First-principles data

compound  symmetry  system  functional  surface energy per unit area [J/m²]
CdZn4Se4Te(010) surface  No. 44  4.1 Å film  PET-MAD-S 1.6 (machine-learned potential)  0.3